Simulation summary

DFT-PBE run on TaRuNiAl (1 1 0) surface (P4mm, No. 99), film thickness 6.4 Å finished: density of states within about 0.2 eV of the Fermi energy = 0.847 states/eV per atom
DFT-PBE run on Co₃NiSi₈ (Cmmm, No. 65), neutral Si vacancy (next to 2 Co and 2 Ni), 24-atom host supercell finished: density of states within about 0.4 eV of the Fermi energy = 0.382 states/eV per atom